With HISS, we obtain for interstitial C near the interface of SiO2 on Si3N4 (1.3 Å into the amorphous SiO2 from interface 2, bonded to 1 N + 1 O + 1 Si at charge +2, bonded to 1 O + 2 Si at charge -2) (remark: one site in one model; a metastable level in HSE06; its depth differs with its charge; the same calculation in HSE06 missed its lab check) a transition level above valence band of amorphous Si3N4 (+2/+1) of 0.81 eV.